DFT-r2SCAN gives BaY6Si3B6O24F2 (No. 156) a static relative permittivity of 10.3.